Calculated properties

AsCaMg2P (P3m1)
functional: r2SCAN meta-GGA
elastic stiffness constant C13: 27.83 GPa
elastic stiffness constant C33: 102.3 GPa
elastic stiffness constant C44: 46.69 GPa
Poisson's ratio (Voigt–Reuss–Hill average): 0.203
longitudinal wave velocity of the polycrystalline aggregate: 6.351 km/s
transverse acoustic velocity vT in polycrystalline form: 3.876 km/s

Cd5S2Te3 (I-4m2)
functional: DFT (PBEsol)
Debye temperature ΘD from the average sound velocity: 176.2 K

Li2NaNbSe4 (I-42m)
functional: r2SCAN meta-GGA
remark: doubtful: it relaxed to a cell whose proportions differ from the given one's by over 8%
formation energy: -1.14 eV atom⁻¹

TiNb (Fd-3m)
functional: HSE06 hybrid DFT
average volume per atom: 17.5 Å³/atom

Se2SnTe2Zr (P2/m)
functional: rVV10
computed electronic band gap: 0.00 eV

HfSnO4 (Cmmm)
functional: PBEsol on HSE06 bands+SOC
directionally averaged electron mobility at 300 K: 187.4 cm² V⁻¹ s⁻¹
300 K electron mobility averaged within the strain plane: 188.5 cm² V⁻¹ s⁻¹
mobility of electrons along the normal to the strained plane at T = 300 K: 185.2 cm² V⁻¹ s⁻¹

AsHgMgP3Sn2 (P1)
functional: r2SCAN meta-GGA
computed electronic band gap: 0.74 eV

MgS6Sr5 (C2/m)
functional: HSE06 hybrid DFT
average volume per atom: 25.8 Å³/atom

AlC2Hf (P4/mmm)
functional: DFT (PBEsol)
formation energy: -0.07 eV atom⁻¹

CaLa2Te3 (P-3m1), sheared by +5.4% between the [0001] and [1-100] axes
functional: WC
mean density of states in a window of roughly ±0.2 eV centred on EF: 0.498 states/eV per atom

Y2ScGaN4 (Pmmm)
functional: DFT-LDA
formation energy: -1.76 eV atom⁻¹

Cd2MgTe3 (Cc)
functional: DFT (PBEsol)
average volume per atom: 33.9 Å³/atom